Simulation summary

When Ag interstitial in hydrogenated amorphous silicon carbonitride (a-SiCN:H, 21 at.% H) (charge q = +1, average of all cells) is calculated with PBEsol on r2SCAN geometries (remark: not checked against measurements; the glass is a bond-switching model; the guest binds to a flaw of the glass in some cells), the migration energy barrier to a distance of 10 Å, referenced to the lowest site is 1.54 eV.

When one impact of a neutral 25 eV Ar atom on trimethylsilylated α-cristobalite SiO$_{2}$(101) (2.4 OSiMe3/nm², 2.4 OH/nm²) (θ = 0°, aim point 0.1 Å from the topmost Si atom, impact parameters 0.87 Å to H at 2.2 Å above the top and 1.28 Å to C at 1.2 Å above the top, T = 0 K, depth positive below the host's topmost atom and negative above) is calculated with r2SCAN molecular dynamics (remark: the total energy wasn't well conserved; one trajectory, not a mean), the kinetic energy of the impinging particle at a simulation time of 1.2 fs is 25.00 eV, the kinetic energy of the impinging particle at a simulation time of 7.1 fs is 24.92 eV, the kinetic energy of the impinging particle at a simulation time of 13 fs is 24.26 eV, the kinetic energy of the impinging particle at a simulation time of 19 fs is 21.64 eV, the kinetic energy of the impinging particle at a simulation time of 26 fs is 17.59 eV and the kinetic energy of the impinging particle at a simulation time of 33.1 fs is 13.02 eV.

When a single additional Cl atom in CoSi$_{2}$ (Fm-3m) (on a Co site, having kicked out the Co atom) is calculated with r2SCAN + defect scattering theory (remark: not checked against measurements; less reliable, as a host atom has left its site; probably only metastable against splitting into two defects), the Δρ$_{0}$/c in the dilute limit is 22.4 μΩ cm per at.%.

When thermal ALD of WSi2 on Si-terminated tetragonal WSi2(112) from W(CO)6, then SiCl4, then H2 (doses: 10 Pa for 2 s then 100 Pa for 10 s then 100 Pa for 10 s, with 5 s purges) is calculated with a mean-field microkinetic model on r2SCAN+rVV10//rev-vdW-DF2 (worse than guessing on published processes) (remark: this model missed its lab check; growth from the precursor alone may be false; the model has no sink for the precursor's carbon, so any that stays limits growth; unlimited, CVD-like growth from an endless supply of gas, off the film's composition, with solid C favoured; not yet steady), the net W deposition per ALD cycle at 400 °C is 13 atoms/nm².

We ran optB88-vdW//rev-vdW-DF2 on atomic carbon adsorbed on rhodium (211) with carbon preadsorbed at 5.6 atoms/nm² (1.07 nm² surface supercell) (remark: the same calculation in rev-vdW-DF2 missed its lab check on clean surfaces; the layer has a lower arrangement that the search missed) and found that its formation energy relative to CH$_{4}$(g) and H$_{2}$(g) is 1.75 eV and its change in adsorption energy relative to the clean surface (positive = weaker binding) is 0.68 eV.

When the etch step CH2F2(g) → CH2F (on 1 O) + F (on 1 Ge) (CH2F2 breaking its C-F bond) on GeO$_{2}$(110) (rutile, P4_2/mnm, clean surface) (1.07 nm² supercell) is calculated with rev-vdW-DF2//r2SCAN+rVV10 (remark: not checked against measurements; sensitive to the slab's thickness), the energy barrier from the adsorbed reactants to the transition state is 1.20 eV, the transition-state energy relative to the separated reactants is 0.58 eV, the activation energy of the reverse reaction is 2.28 eV and the overall activation energy (maximum energy increase from any state to any subsequent state) is 1.20 eV.

When a Zn atom (bonded to 4 O at 1.88 to 2.06 Å) in amorphous multicomponent oxide with In, Ga and Zn cations in a mole ratio of 1:3:6 (quenched, defect-free, sample ID 8) is calculated with DFT (r2SCAN) (remark: such values missed their lab check; a learned potential made the glass; the sign means little, as η is near 1), the ⁶⁷Zn NMR quadrupolar coupling parameter C_Q is 24.1 MHz and the quadrupole asymmetry parameter η is 0.91.

We ran DFT-PBEsol on vacancy-compensated Ca-doped Pca2₁ ZrO$_{2}$, Ca on 6.25% of cation sites and vacancies on 3.12% of O sites ((001)-oriented film at +2% biaxial strain, single Zr$_{30}$Ca$_{2}$O$_{62}$ special quasirandom structure) (remark: not checked against measurements; the polar phase is strongly distorted; linear only in small fields) and found that its ε$_{r}$^S (static, mean) is 41.1, its ε$_{zz}$^S (static, z along the film normal) is 56.8, its ε$_{aa}$(0) at fixed strain, a being the long axis is 26.1, its ε$_{b}$ at fixed strain (static) is 40.4 and its static dielectric tensor component ε$_{33}$ at fixed strain, with 3 along the polar axis c is 56.8.